Calculated properties

bare GaN(10-10), band of the Ga-N stretch of N bonded to two C and Ga (mixed with the antisymmetric Ga-N stretch of N bonded to three Ga and Si; one mode per cell) at the reacting site after the step SiMe3(NMe2) → SiMe3* + NMe2*, supercell cross-section 1.0 nm² by rev-vdW-DF2 (remark: the product may have lower forms) -> average bond length for the stretching mode 1.881 angstrom
low-cristobalite SiO2(101) (single-silanol coverage: 4.9 nm⁻²), band of the Hf-O stretch of OH bonded to Hf (mixed with the bend of OH bonded to Hf; the 2nd highest in wavenumber of 3 such; one mode per cell) at the reacting site before the step Hf-O-H* + SiH(NMe2)3 → Hf-O-SiH(NMe2)2* + HNMe2 (earlier: HfCl4 binds at O-H and loses Cl as HCl, then H2O replaces the grafted group's Cl with OH, releasing HCl (three times)), supercell cross-section 1.6 nm² by r²SCAN+rVV10 -> average bond length for the stretching mode 1.987 angstrom, Cartesian interatomic force constant along the bond 17.2 eV/Å²
dimerized Si(100)-(2×1) slab with one Si–NH2 and one Si–H bond per dimer (all Si–NH2 on the same side of the row), band of the antisymmetric C-H stretch of CH3 bonded to N (the lower in wavenumber of 2 such; 3 modes per cell) at the reacting site after the step N-H* + Hf(NEtMe)4 → N-Hf(NEtMe)3* + HNEtMe, supercell cross-section 1.2 nm² by r²SCAN+rVV10 (remark: the product may have lower forms) -> average bond length for the stretching mode 1.101 angstrom, Cartesian interatomic force constant along the bond 27.1 eV/Å²
amorphous InGaZnO4 with a surface OH density of 6.9 nm⁻², band of the symmetric Si-Cl stretch of Cl bonded to Si (the 2nd highest in wavenumber of 3 such; one mode per cell) at the reacting site after the step O-H* + Si2Cl6 → O-Si(SiCl3)Cl2* + HCl (SiCl3 = trichlorosilyl), supercell cross-section 1.2 nm² by DFT (PBEsol) (remark: one small patch, and a learned potential made the glass; the product may have lower forms) -> average bond length for the stretching mode 2.059 angstrom
hydroxylated α-Al2O3(0001), with 15.3 bridging OH per nm², band of the antisymmetric Mo-O stretch of O bonded to two Al and Mo (mixed with the skeletal bend at Al bonded to six O; one mode per cell) at the reacting site before the step O-H* + (O)2MoF4* → (O)3MoF3* + HF (earlier: MoF6 binds at O-H and loses F as HF, then the grafted group loses F as HF to another O-H), 1.4 nm² cell by rev-vdW-DF2 -> average bond length for the stretching mode 1.858 angstrom
Si0.75Ge0.25(001)-2×1 (clean), band of the Si-H stretch of SiH bonded to three Si (one mode per cell) at the reacting site after the step PH3(g) → PH2* + H* (at the two atoms of one dimer (bare Si and bare Si)), supercell cross-section 2.4 nm² by DFT (PBEsol) (remark: the product may have lower forms) -> average bond length for the stretching mode 1.506 angstrom
clean Mo(110) surface, band of the symmetric Mo-Si stretch of SiH bonded to three Mo (one mode per cell) at the reacting site before the step SiH3* → SiH2* + H* (earlier: SiH4 dissociates at its bond to H), supercell cross-section 1.1 nm² by r²SCAN+rVV10 -> average bond length for the stretching mode 2.536 angstrom, Cartesian interatomic force constant along the bond 5.2 eV/Å²
bare Au(111), band of the symmetric C-H stretch of CH3 bonded to Si (3 modes per cell) at the reacting site after the step SiMe3(NMe2) → SiMe3* + NMe2*, 1.2 nm² cell by DFT (PBEsol) (remark: the real surface's full reconstruction is left out; the product may have lower forms) -> average bond length for the stretching mode 1.106 angstrom